Simulation summary

Q: What does HSE06-D3(BJ)//r²SCAN+rVV10 with a ωB97M-V cluster correction give for the etch step (*NH)SiF3 + H2O(g) → *NH2 + SiF3(OH)(g) (H2O breaking the last Si-N back bond) on α-cristobalite SiO2(101) with 4.9 single silanols per nm² (1.63 nm² cell) (remark: not checked against measurements; a better way to the gas may need less)?
A: The desorption energy of the gaseous product is 0.95 eV.

Q: What does RPBE//r²SCAN+rVV10 give for the reaction PH3(g) + Cl* → PH2* + HCl(g) (exchange with a surface group; the two bonds swap partners) at a surface Ge atom next to Si on Cl-terminated Si(001)-(2×1) (slab model with a 2.36 nm² lateral cell) (remark: not checked against measurements; includes a rearrangement after desorption)?
A: The desorption energy of the gaseous product is -1.05 eV.

Q: What does RPBE//r²SCAN+rVV10 give for the etch step *HfF5 + *O + HF(g) + H2O(g) → *HfF5-F + *O-H + H2O(g) (HF splitting its H-F bond over HfF5 and O, with H2O as the proton's relay) on a-HfO2 with 6.7 F/nm² (at a site where one Hf atom starts bonded to F at 1.89, F at 2.06, F at 2.09, F at 2.15, F at 2.16, O at 1.96 Å, 1.19 nm² cell) (remark: not checked against measurements; a better way to the gas may need less; one patch of a glass that a learned potential made; one site of one small amorphous model; the surface is metastable, as it has a lower form)?
A: The desorption energy of the gaseous product is 0.62 eV.

Q: What does RPBE//r²SCAN+rVV10 give for the etch step (*Si)2(*SiF)Si• + Br2(g) → (*Si)2(*SiF)SiBr + Br(g) (the dangling bond taking Br from Br2) on Si(100)-(2×1), with one F on each dimer atom (1.18 nm² cell) (remark: not checked against measurements; other bonds change too)?
A: The desorption energy of the gaseous product is 1.09 eV.

Q: What does r²SCAN+rVV10 give for the reaction O-H* + Ir(acac)3 → O-Ir(acac)2* + Hacac (first ligand exchange) on hydroxyl-terminated α-Al2O3(0001), 15.3 bridging OH per nm² (slab model with a 1.37 nm² lateral cell) (remark: not checked against measurements)?
A: The desorption energy of the gaseous product is 1.63 eV.

Task: estimate the rev-vdW-DF2//r²SCAN+rVV10 result for the etch step *RuCl + *Cl → RuCl2(g) (the Ru is an adatom, and takes Cl from the terrace) on Cl-covered Ru(0001) (6.0 Cl atoms per nm² on the terrace) (periodic surface cell, 1.01 nm² in area) (remark: not checked against measurements; the open-shell product is less sure).
Answer: desorption energy of the gaseous product 4.27 eV and desorption energy of the gaseous product (from its lowest adsorbed form found) 4.81 eV

Task: estimate the rev-vdW-DF2//r²SCAN+rVV10 result for the etch step *Ti + *OH + HBr(g) → *Ti-Br + H2O(g) (HBr turning OH into H2O; once the site has reacted with 1 HBr) on bare rutile-phase TiO2(110) slab (periodic surface cell, 1.15 nm² in area) (remark: not checked against measurements; a better way to the gas may need less; sensitive to the slab's thickness).
Answer: desorption energy of the gaseous product 1.67 eV

Q: What does r²SCAN+rVV10 give for the etch step *PtF + *F → PtF2(g) (the Pt is an adatom, and takes F from the terrace) on F-covered Pt(111) (0.9 F atoms per nm² on the terrace) (periodic surface cell, 1.07 nm² in area) (remark: not checked against measurements; its electronic state is in doubt; the open-shell product is less sure; the product is barely a minimum)?
A: The desorption energy of the gaseous product is 2.62 eV.

Task: estimate the rev-vdW-DF2//r²SCAN+rVV10 result for the reaction GeH2* → Ge* + H2(g) (elimination from an adsorbed fragment; the group's H leaves with one of its own H atoms) bridging neighbouring atoms of two dimers in one row (Ge and Ge) on otherwise bare Ge(001)-(2×1) (slab model with a 2.56 nm² lateral cell) (remark: not checked against measurements; includes a rearrangement after desorption; other bonds change too; the surface rearranged as it relaxed).
Answer: desorption energy of the gaseous product -0.65 eV

Task: estimate the r²SCAN+rVV10 result for the reaction N-H* + MgCp2 → N-Mg(C5H5)* + CpH (first ligand exchange) on β-Si3N4(0001) with 6.0 NH2 and 6.0 NH per nm² (1.50 nm² cell) (remark: not checked against measurements; includes a rearrangement after desorption).
Answer: desorption energy of the gaseous product -0.23 eV

Q: What does RPBE//r²SCAN+rVV10 give for the etch step *NbCl + *Cl → NbCl2(g) (the Nb is an adatom, and takes Cl from the terrace) on Cl-covered Nb(110) (3.3 Cl atoms per nm² on the terrace) (periodic surface cell, 1.23 nm² in area) (remark: not checked against measurements; the open-shell product is less sure)?
A: The desorption energy of the gaseous product is 3.41 eV and the desorption energy of the gaseous product (from its lowest adsorbed form found) is 3.67 eV.

Task: estimate the rev-vdW-DF2//r²SCAN+rVV10 result for the reaction H* + H* → H2(g) (recombinative desorption) at neighbouring atoms of two dimers in one row (Si-H and Si-H) on otherwise clean Si(001)-2×1, with one P atom in the nearest like top site that isn't bonded to the site (2.36 nm² cell) (remark: not checked against measurements; a bare dimer is flat rather than buckled in some state; includes a rearrangement after desorption).
Answer: desorption energy of the gaseous product -0.37 eV

Q: What does ωB97M-V//r²SCAN+rVV10 give for the reaction NH3(g) + CH3* → NH2* + CH4(g) (exchange with a surface group; the molecule's H atom bonds to the surface group's C atom, and the rest of the molecule stays on the surface) at a surface Ga atom on otherwise H-covered GaN(0001), with one In atom in the nearest like top site that isn't bonded to the site (H on three top atoms in four, a neighbouring Ga bears H, 1.05 nm² cell) (remark: not checked against measurements; includes a rearrangement after desorption)?
A: The desorption energy of the gaseous product is -0.06 eV.

Q: What does r²SCAN+rVV10 give for the reaction O-H* + O-BCl2* → (O)2BCl* + HCl (later ligand exchange; following O-H* + BCl3 → O-BCl2* + HCl; the grafted B is bonded to one O and one OH of the surface) on amorphous InGaZnO4 with 6.9 OH groups per square nanometer (slab model with a 1.16 nm² lateral cell) (remark: not checked against measurements; one patch of a glass that a learned potential made)?
A: The desorption energy of the gaseous product is 0.54 eV.

Q: What does RPBE//r²SCAN+rVV10 give for the etch step *MoCl2 + *Cl → MoCl3(g) (the Mo is an adatom, and takes Cl from the terrace) on Cl-covered Mo(110) (5.4 Cl atoms per nm² on the terrace) (periodic surface cell, 1.12 nm² in area) (remark: not checked against measurements; a structure isn't fully relaxed; the open-shell product is less sure)?
A: The desorption energy of the gaseous product is 2.66 eV.

Q: What does ωB97M-V//r²SCAN+rVV10 give for the reaction Ga(CH3)3(g) + H* → Ga(CH3)2* + CH4(g) (exchange with a surface group; the molecule's C atom bonds to the surface group's H atom, and the rest of the molecule stays on the surface) at a surface N atom on AlN(000-1) with adsorbed H (0.75 ML H coverage, 1.00 nm² surface cell) (remark: not checked against measurements; includes a rearrangement after desorption)?
A: The desorption energy of the gaseous product is -0.07 eV.